First-principles data

DFT (r2SCAN) gives TiHfN2 in I41/amd a ΔEf of -1.9 eV/atom.